Computed values

free-standing GeO2 in the rutile structure (P42/mnm, (101) slab, thickness = 6 cation layers), without adsorbed species; r2SCAN+rVV10 (remark: not checked against measurements); in-plane surface stress τ in the direction of the 4.40 Å cell vector (positive in tension): 0.10 N/m; surface stress perpendicular to the 4.40 Å cell edge (tensile positive): 1.08 N/m; absolute value of the shear surface stress τxy with x parallel to the 4.40 Å lattice vector: 0.00 N/m